Computed values

When Co2NiCuIn4 (Pmm2) is calculated with DFT (PBEsol), the density of states within about 0.4 eV of the Fermi level is 0.608 states/eV per atom, the spin polarisation near the Fermi level is -11.30 % and the largest spin moment on one atom is 0.470 μB.

When a two-dimensional (2D) nanosheet of SrH2S2 (bilayer, 180° twist, H on top of S) is calculated with DFT-LDA, the binding energy of the two layers is 0.180 J/m².

When Ti4CdAu (P4/mmm) ((1+1) SL) is calculated with DFT (PBEsol), the volume is 17 Å³ per atom.

We ran HSE06+D3 on a two-dimensional (2D) nanosheet of GaSe and found that its calculated band gap is 2.8 eV.

We ran MACE-MPA-0 (machine-learned potential) on Zr3Ti3Sn2 (P-6m2) ((1+1) SL) and found that its formation energy is -0.3 eV per atom.

We ran DFT (r2SCAN) on MgIr2CoC (P4/mmm) and found that its density of states within about 0.4 eV of the Fermi level is 0.328 states/eV per atom and its spin polarisation near the Fermi level is -49.87 %.

We ran TM on V2Ru2CoNiPt2 (Pmmm) ((2+2) SL) and found that its calculated band gap is 0.0 eV.

When TiS (P6_3/mmc) is calculated with hybrid DFT (HSE06), the density of states within about 0.4 eV of the Fermi level is 0.357 states/eV per atom.

When YGaSiGe (P4/mmm) ((1+1) SL) is calculated with DFT (r2SCAN), the volume is 19 Å³ per atom.

When KNaCu2Se2 (P-3m1) is calculated with TASK, the hole mass (harmonic mean over directions) is 0.289 m_e.

We ran HISS on Y3Sc3Zn2N2 (R-3m) (2 + 2 superlattice) and found that its calculated band gap is 0.0 eV.

We ran DFT (r2SCAN) on orthorhombic MnCoGe and found that its calculated band gap is 0.0 eV.

We ran DFT (PBEsol) on ZrNbC (P3m1) ((3+3) SL) and found that its density of states within about 0.4 eV of the Fermi level is 0.770 states/eV per atom.

When Y3ZnN (P4/mmm) is calculated with DFT (PBEsol), the formation energy is -0.8 eV per atom.

We ran DFT (r2SCAN) on Hf2CTe (R3m) and found that its volume is 18 Å³ per atom.

We ran RPA@r2SCAN on Be4CoAl (F-43m) and found that its formation energy is -0.3 eV per atom.